DFT results

r²SCAN gives ZnAl (R-3m) a net magnetic moment μ of 0.00 μB per atom.

r²SCAN predicts that InGaSe5 (Cc) has a net magnetic moment μ of 0.00 μB per atom.

r2SCAN+U+rVV10 gives FeMg2LiO4 (No. 31) a net magnetic moment μ of 0.00 μB per atom.

HSE06+D3 gives ordered W0.5Mo0.5S2 (No. 59) a net magnetic moment μ of 0.00 μB per atom.

PBEsol predicts that CuTe2 (copper ditelluride) (No. 44) has a net magnetic moment μ of 0.00 μB per atom.

r²SCAN predicts that La2O2S (Amm2) has a net magnetic moment μ of 0.00 μB per atom.

r²SCAN gives Ir2CaSi2 (No. 139) a net magnetic moment μ of 0.00 μB per atom.

r2SCAN+rVV10 gives AgBi5Te2 (R-3m) a net magnetic moment μ of 0.00 μB per atom.

r2SCAN+rVV10 predicts that InAgK2P2 (No. 72) has a net magnetic moment μ of 0.00 μB per atom.

r²SCAN predicts that MgSc3O (No. 221) has a net magnetic moment μ of 0.00 μB per atom.

r2SCAN+rVV10 predicts that Sn2S3 (R-3m) has a net magnetic moment μ of 0.00 μB per atom.

r2SCAN+rVV10 gives ordered Hg0.5Zn0.5S (No. 122) a net magnetic moment μ of 0.00 μB per atom.